Simulation summary

rhombohedral ordered Mg0.25Cd0.75S0.25Te0.75 (space group R3m), neutral tellurium monovacancy (next to 1 Cd and 3 Mg), 32-atom cell, μ_i = μ_i(pure element) | r²SCAN+D3(BJ) | defect formation energy 3.49 eV
orthorhombic ordered Ta0.5Nb0.5W (space group Pmmm), neutral tantalum monovacancy, 32-atom cell, μ_i = μ_i(pure element) | GGA-PBEsol | defect formation energy 3.88 eV
Ag11CuSn3Sb (space group Pmm2), neutral Ag interstitial, 32-atom cell, from the pure elements | r²SCAN+D3(BJ)-ATM | defect formation energy 1.49 eV
triclinic AgC4NH3I (space group P-1), neutral iodine monovacancy, 60-atom cell, μ_i = μ_i(pure element) | MACE-MPA-0+D3(BJ) (machine-learned potential) | defect formation energy 1.87 eV
Y3ZnAl2 (space group P4/mmm), neutral Al vacancy, 24-atom cell, from the pure elements | GGA-PBEsol | defect formation energy 1.57 eV
tetragonal Ba2V5O9 (space group P4/mmm), neutral barium monovacancy, 32-atom cell, μ_i = μ_i(pure element) | r²SCAN | defect formation energy 5.66 eV
tetragonal TaWRu6 (space group P4/mmm), neutral antisite tantalum on the tungsten sublattice, 32-atom cell, μ_i = μ_i(pure element) | r²SCAN+SOC | defect formation energy -0.76 eV
cubic FeAl2 (space group Fd-3m), neutral antisite aluminum on the iron sublattice, 24-atom host supercell, Al-rich regime | r²SCAN | defect formation energy 0.16 eV
tetragonal Zr2PdSi2 (space group P4/mbm), neutral antisite palladium on the zirconium sublattice, 40-atom cell, μ_i = μ_i(pure element) | r²SCAN | defect formation energy 1.78 eV
tetragonal Ag6SnSb (space group P4/mmm), neutral antimony monovacancy, 32-atom cell, μ_i = μ_i(pure element) | AM05 (remark: doubtful: it includes the strain energy of another functional's geometry) | defect formation energy 1.44 eV
monoclinic Sc4InAl2N7 (space group Cm), neutral scandium monovacancy (site 2 of 4), 42-atom cell, μ_i = μ_i(pure element) | optB88-vdW (remark: doubtful: it includes the strain energy of another functional's geometry) | defect formation energy 8.73 eV
cubic K2HfTaO6 (space group Fm-3m), neutral hafnium monovacancy, 40-atom cell, μ_i = μ_i(pure element) | rev-vdW-DF2 (remark: doubtful: it includes the strain energy of another functional's geometry) | defect formation energy 18.34 eV
ZrCu5Al7 (space group C2), neutral Cu vacancy (next to 7 Al and 3 Cu), 26-atom cell, from the pure elements | DFT-LDA (remark: doubtful: it includes the strain energy of another functional's geometry) | defect formation energy 1.11 eV
rhombohedral Sc4Pt2AgCu (space group R-3m), neutral antisite copper on the silver sublattice, 32-atom cell, μ_i = μ_i(pure element) | r²SCAN | defect formation energy -0.07 eV
orthorhombic Pd14ZnAs (space group Amm2), neutral palladium monovacancy (site 6 of 7), 32-atom cell, μ_i = μ_i(pure element) | r²SCAN+D3(BJ) | defect formation energy 1.11 eV
triclinic SrPd2Bi2 (space group P-1), neutral palladium monovacancy (9-fold site), 30-atom cell, μ_i = μ_i(pure element) | r²SCAN+D3(BJ) | defect formation energy 0.87 eV
monoclinic Hf5ZrN6 (space group Cm), neutral carbon interstitial, 36-atom cell, μ_i = μ_i(pure element) | GGA-PBEsol | defect formation energy 4.82 eV
GaAlP2 (space group P3m1), neutral P vacancy (next to 3 Al and 1 Ga), 36-atom cell, from the pure elements | GGA-PBEsol | defect formation energy 3.86 eV
trigonal Sr3VSi2O8 (space group P-3m1), neutral antisite vanadium on the silicon sublattice, 42-atom cell, μ_i = μ_i(pure element) | BEEF-vdW (remark: doubtful: it includes the strain energy of another functional's geometry) | defect formation energy 2.13 eV
rhombohedral ordered PdGa0.25Al0.75 (space group R3), neutral palladium monovacancy (13-fold site), 32-atom cell, μ_i = μ_i(pure element) | HSE (remark: doubtful: it includes the strain energy of another functional's geometry) | defect formation energy 2.55 eV
hexagonal LaTiGe3 (space group P6_3/mmc), neutral boron interstitial, 30-atom cell, μ_i = μ_i(pure element) | optB88-vdW (remark: doubtful: it includes the strain energy of another functional's geometry) | defect formation energy 2.70 eV
tetragonal La5Ga2Sn (space group I4/mcm), neutral antisite tin on the lanthanum sublattice (6-fold site), 32-atom cell, μ_i = μ_i(pure element) | MS0 (remark: doubtful: it includes the strain energy of another functional's geometry) | defect formation energy -0.71 eV
Ag4BiSb (space group F-43m), neutral Bi-on-Sb antisite, 48-atom cell, from the pure elements | mBEEF (remark: doubtful: it includes the strain energy of another functional's geometry) | defect formation energy -0.29 eV
T2-Ta5B2Si, neutral tantalum monovacancy (9-fold site), 32-atom cell, μ_i = μ_i(pure element) | GGA-PBEsol | defect formation energy 4.80 eV
tetragonal Y2Pd2Ga (space group P4/mbm), neutral antisite palladium on the gallium sublattice, 30-atom cell, μ_i = μ_i(pure element) | r²SCAN | defect formation energy -0.06 eV
ZrNb5N6 (space group R32), neutral Nb-on-Zr antisite, 48-atom cell, from the pure elements | mBEEF (remark: doubtful: it includes the strain energy of another functional's geometry) | defect formation energy 1.18 eV
TiNbWN3 (space group P3m1), neutral Ti-on-W antisite, 24-atom cell, from the pure elements | LAK (remark: doubtful: it includes the strain energy of another functional's geometry) | defect formation energy -2.98 eV
tetragonal ordered GaAs0.75Sb0.25 (space group I-42m), neutral gallium monovacancy, 40-atom cell, μ_i = μ_i(pure element) | HSE (remark: doubtful: it includes the strain energy of another functional's geometry) | defect formation energy 3.65 eV
monoclinic ZrAsS (space group C2/m), neutral zirconium monovacancy, 30-atom cell, μ_i = μ_i(pure element) | PET-MAD-S 1.6 (machine-learned potential) | defect formation energy 5.81 eV
trigonal VSnS3Te (space group P3m1), neutral antisite sulfur on the tin sublattice, 24-atom cell, μ_i = μ_i(pure element) | DFT-LDA (remark: doubtful: it includes the strain energy of another functional's geometry) | defect formation energy 2.22 eV
tetragonal Ba3Ru4Ga4 (space group I-42m), neutral gallium self-interstitial, 33-atom cell, μ_i = μ_i(pure element) | HSE (remark: doubtful: it includes the strain energy of another functional's geometry) | defect formation energy 1.34 eV
tetragonal ZrPd5Ga (space group P4/mmm), neutral antisite palladium on the gallium sublattice, 28-atom cell, μ_i = μ_i(pure element) | GGA-PBEsol | defect formation energy 3.32 eV